{"compound": "Ag2 Br6 Mo1", "space_group": "R-3", "system": "isolated sheet, 2L", "method": "r²SCAN+rVV10", "energy of cleavage [J/m^2]": 0.26}